BEEF-vdW gives the (10-10) surface of Zr3IrGa5 in P-62m (17.2 Å film) (remark: doubtful: it includes the strain energy of another functional's geometry) an E_surf of 1.41 J/m^2. LDA predicts that a substitutional bismuth impurity at the lead site (Bi(Pb)) (next to 1 Se and 5 Te) in ordered PbSe0.25Te0.75 in P-1, #2 (1/16 substitution) has a calculated widest band gap in the vicinity of the Fermi level of 0.449 eV and a calculated highest occupied to lowest unoccupied eigenvalue gap of 0.000 eV.